Simulation summary

Within transition-state theory on rev-vdW-DF2//r2SCAN+rVV10, dicarbonyl(cyclopentadienyl)cobalt adsorbed on a full inhibitor layer of acetylacetone (enol) (bound by Hacac → C5H7O2* + ½ H2; 2.7 per nm²), less one molecule per cell, on clean Cu(111) surface (1.48 nm² cell) (remark: not checked against measurements; the inhibitors move aside, over an unknown barrier; with estimated vibrations) is found to have an activation energy for molecular desorption from the Arrhenius equation at 250 °C of 0.86 eV, a log10(k_des/s⁻¹) for molecular desorption at 150 °C of 7.4, a log10(k_des/s⁻¹) for molecular desorption at 250 °C of 9.4 and a log10(k_des/s⁻¹) for molecular desorption at 350 °C of 10.7.
Tetrakis(dimethylamido)hafnium adsorbed on a full inhibitor layer of p-toluidine (bound by toluidine → C7H8N* + ½ H2; 1.9 per nm²) on clean Ru(0001) surface (1.57 nm² cell, gas at 10 Pa) was studied in transition-state theory on optB88-vdW//r2SCAN+rVV10 (remark: not checked against measurements; with estimated vibrations), where its log10 of the equilibrium site occupancy (fraction of sites) by the intact molecule at 250 °C, neglecting reactions equals -6.3.
Within transition-state theory on optB88-vdW//r2SCAN+rVV10, the reaction O-[C4H12NSi]* + Hf(NEtMe)4 → O-Hf(NEtMe)3* + [C4H12NSi]NEtMe (Hf(NEtMe)4 = tetrakis(ethylmethylamido)hafnium) at a full inhibitor layer of bis(dimethylamino)dimethylsilane (bound by SiMe2(NMe2)2 + H* → SiC4H12N* + C2H7N; 1.7 per nm²) on a-HfO2 (6.7 OH/nm²) (1.19 nm² cell, gas at 10 Pa) (remark: not checked against measurements; a higher saddle may lie on the way; from a constrained structure, not a true saddle; one patch of a glass that a learned potential made; other bonds change too; the true top may be higher; with estimated vibrations) is found to have a log10 of the site-normalised net rate (s⁻¹) at 150 °C, parallel reactions not considered of -13.4, a log10 of the site-normalised net rate (s⁻¹) at 250 °C, parallel reactions not considered of -11.9 and a log10 of the site-normalised net rate (s⁻¹) at 350 °C, parallel reactions not considered of -10.9.
Within transition-state theory on optB88-vdW//r2SCAN+rVV10, the reaction O-H* + Hf(OtBu)4 → O-Hf(OtBu)3* + tBuOH (Hf(OtBu)4 = tetrakis(tert-butoxo)hafnium) on TiN(111) covered by a complete O layer continuing the N sublattice, with H on one third of the O atoms (1.62 nm² cell, gas at 10 Pa) (remark: r2SCAN+rVV10 missed its lab check on sticking probabilities; a lower, reacted state exists; no saddle was found) is found to have a log10 of the site-normalised net rate (s⁻¹) at 150 °C, parallel reactions not considered of 4.1, a log10 of the site-normalised net rate (s⁻¹) at 250 °C, parallel reactions not considered of 4.0, a log10 of the site-normalised net rate (s⁻¹) at 350 °C, parallel reactions not considered of 3.9 and a log10 of the site-normalised net rate (s⁻¹) at 450 °C, parallel reactions not considered of 2.7.
Within r2SCAN+rVV10, the reaction O-[C3H9Si]* + Si(OH)(OtBu)3 → O-Si(OtBu)3* + [C3H9Si]OH (Si(OH)(OtBu)3 = tris(tert-butoxy)(hydroxy)silane) at a full inhibitor layer of (dimethylamino)trimethylsilane (bound by SiMe3(NMe2) + H* → SiC3H9* + C2H7N; 2.8 per nm²), less one molecule per cell, on a-SiO2 (4.1 OH/nm²) (1.45 nm² cell) (remark: one patch of a glass that a learned potential made; the slab has a lower form) is found to have a minimum reacting Si-O separation at the transition state among 4 of 1.76 Å and a reacting Si-O distance at the transition state, longest of 4 of 2.54 Å.
Tetrakis(dimethylamido)hafnium adsorbed on a full inhibitor layer of (dimethylamino)dimethyl(octyl)silane (bound by SiMe2(nOct)(NMe2) → SiC11H26N* + CH3*; 1.3 per nm²) on bare W(110) (1.48 nm² cell) was studied in optB88-vdW//r2SCAN+rVV10 (remark: not checked against measurements; its electronic state is in doubt), where its adsorption energy of the intact molecule, negative when bound equals -1.08 eV.
The reaction Ru(PhEt)(Et-chd) → Ru(PhEt)* + Et-chd (Ru(PhEt)(Et-chd) = (1-ethyl-1,4-cyclohexadiene)(ethylbenzene)ruthenium) on amorphous MoO3, OH coverage 4.1 nm⁻² (native MoOx model) (1.46 nm² cell, gas at 10 Pa) was studied in transition-state theory on r2SCAN+rVV10 (remark: this method missed its lab check on sticking probabilities; a lower path may exist; an upper limit; from a constrained structure, not a true saddle; its electronic state is in doubt; one patch of a glass that a learned potential made; with estimated vibrations), where its Arrhenius activation energy at 250 °C, relative to the adsorbed state equals 1.14 eV, its log10 of the prefactor of the reaction from the adsorbed state in s⁻¹ at 250 °C equals 13.1, its decadic logarithm of the rate coefficient in s⁻¹ for reaction out of the adsorbed state at 250 °C equals 2.1 and its log10 of the probability of reaction per gas-surface collision at 250 °C equals 0.0.
The reaction MoF6 → MoF5* + F* at a full inhibitor layer of aniline (bound by aniline → C6H6N* + ½ H2; 2.6 per nm²) on bare Mo(110) (1.54 nm² cell) was studied in r2SCAN+rVV10 (remark: not checked against measurements; the inhibitors move aside, over an unknown barrier), where its ETS − E(separated reactants) equals -1.12 eV, its ΔETS = ETS(with inhibitor) − ETS(without inhibitor), best site on each surface equals 2.26 eV and its reaction energy before product desorption, relative to the separated reactants equals -1.96 eV.
H2 adsorbed on amorphous Al2O3 carrying chemisorbed O-Ru(C6H6)(chd·H)* (from Ru(C6H6)(chd) + O-H*, H added to chd), 7.2 OH per nm² (1.11 nm² cell) was studied in optB88-vdW//r2SCAN+rVV10 (remark: not checked against measurements; one patch of a glass that a learned potential made; the slab has a lower form), where its adsorption energy of the intact molecule, negative when bound equals -0.15 eV.
Within ωB97M-V//r2SCAN+rVV10, the reaction [C5H7O2]* + TiCl4 → Cl* + [C5H7O2]TiCl3* at a full inhibitor layer of acetylacetone (enol) (bound by Hacac + OH* → C5H7O2* + H2O; 2.0 per nm²), less one molecule per cell, on a-TiO2 (4.1 OH/nm²) (1.46 nm² cell) (remark: not checked against measurements; one patch of a glass that a learned potential made) is found to have a reaction energy before product desorption, relative to the separated reactants of -0.51 eV.